{"compound": "orthorhombic ordered SrSn0.5Si0.5", "space_group": "Amm2", "method": "r²SCAN", "resistivity times mean free path along worst axis [×10⁻¹⁶ Ω m²]": 80.5}